Calculated properties

Formula; System; Method; Remark; Result
chlorine on an interstitial interface site of an Er3Si5(0001) film on Si(111); 2D concentration of 1.3×10¹⁴ atoms per cm²; r²SCAN; "another sort of site lies lower; a lone dopant may differ; an idealized interface; this method failed its lab check"; "dopant segregation energy (interface minus Si bulk) -3.13 eV; E(solute at interface) − E(solute in bulk Er3Si5) -0.73 eV; transfer energy from bulk Si to bulk Er3Si5 -2.41 eV; n-type SBH modulation by the interfacial dopant, relative to the undoped contact 0.03 eV"
orthorhombic Si2N2O(110) contacted by hexagonal Tc(0001); -; r2SCAN+rVV10 with HSE06 band edges; this method failed a lab check: a barrier's change between two metals on one substrate; "n-type Schottky barrier height 3.70 eV; p-type Schottky barrier height 2.95 eV"
cubic Cu3NbS4(110)/perovskite YCrO3(001) stack; -; r2SCAN+rVV10 with HSE06 band edges; -; "valence band offset (film relative to the substrate) 0.87 eV; conduction band offset (film relative to the substrate) -0.99 eV"
rocksaline MgMoN2(10-12) contacted by cubic VN(100); -; r2SCAN+rVV10 with HSE06 band edges; this method failed a lab check: a barrier's change between two metals on one substrate; "n-type Schottky barrier height 1.05 eV; p-type Schottky barrier height 0.23 eV"
monolayer BiOI/W(111) interface; -; r2SCAN+rVV10 with HSE06 band edges; "the sheet didn't stay whole; this method failed a lab check: a barrier's change between two contacts, against spectra"; p-type Schottky barrier height 2.704 eV
orthorhombic ScAlN2(110) [wurtzite (10-10)] contacted by monoclinic NbAs2(20-1); -; r2SCAN+rVV10 with HSE06 band edges; this method failed a lab check: a barrier's change between two metals on one substrate; "n-type Schottky barrier height 1.97 eV; p-type Schottky barrier height 2.24 eV"
rhombohedral IrF3(11-20) contacted by rutile IrO2(101); -; r2SCAN+rVV10 with HSE06 band edges; this method failed a lab check: a barrier's change between two metals on one substrate; "n-type Schottky barrier height 2.02 eV; p-type Schottky barrier height 1.21 eV"
orthorhombic NiSi(001)/hexagonal BaAg5(0001) interface; -; r2SCAN+rVV10; -; "interface separation energy 2.35 J m⁻²; minimum interfacial distance 2.44 Å; Φ(film) − Φ(substrate) 0.50 eV"
Mo(110) on PtSi(111) (MnP structure); -; r2SCAN+rVV10; -; metal–substrate distance 1.99 Å
P63/mmc Ti(0001) on R-3m GeSb2Te4(0001); -; r2SCAN+rVV10; this method failed a lab check: work of separation; interface separation energy 2.29 J m⁻²
C2/m Y2Si2O7(110) on P63/mmc GaSe(0001); -; r2SCAN+rVV10; -; "interface separation energy 0.35 J m⁻²; minimum interfacial distance 2.93 Å; interfacial dipole energy 0.52 eV"
TiSi2(111) (Fddd)/cubic LaPb3(100) interface; -; r2SCAN+rVV10; -; "interface separation energy 1.71 J m⁻²; minimum interfacial distance 2.67 Å; Φ(film) − Φ(substrate) 1.20 eV"
a-SiO2/mostly crystalline HfO2 interface with a 75/25 Te/Sr mixed-oxide layer; -; r²SCAN; a learned potential made the glass; "ΔVt -0.873 V; increase in stack thickness 3.349 Å; formation energy per cation from the crystalline oxide -0.597 eV"
δ-NbN(100)/tetragonal Sn(100) interface; -; r2SCAN+rVV10; -; "interface separation energy 1.13 J m⁻²; minimum interfacial distance 3.02 Å; Φ(film) − Φ(substrate) -0.91 eV"
HfC on Si(001); -; r2SCAN with HSE06 band edges; this method failed its lab check; "n-type Schottky barrier height 0.36 eV; p-type Schottky barrier height 0.76 eV"
Ni3Ge on GaN(0001); -; r²SCAN; -; interface energy E_int 1.87 J m⁻²